First-principles data

r2SCAN with HSE06 band edges run on Al₂MgO₄ spinel [Fd-3m], Wᵢ center, best-case growth conditions for incorporation, μ_W = 0 eV with the elemental standard state as zero (remark: a lower state may be missing; not checked against measurements) finished: formation energy with Fermi level at valence band top (charge +2) = 1.79 eV, formation energy with Fermi level at valence band top (charge +1) = 7.16 eV, formation energy with Fermi level at valence band top (charge 0) = 12.88 eV, formation energy with Fermi level at valence band top (charge -1) = 19.32 eV, formation energy with Fermi level at valence band top (charge -2) = 26.18 eV, formation energy with Fermi level at valence band top (charge -3) = 33.37 eV
DFT (r2SCAN) run on polar orthorhombic HfO₂ [Pca2₁], Y_Hf–Hᵢ pair, charge 0, C1 symmetry, local vibrational mode: the 2nd highest of 2, a bend or wag of H across its bond to O finished: isotope shift of the harmonic wavenumber (¹⁸O in place of ¹⁶O at an O 0.97 Å from the defect's H) = -2.1 cm-1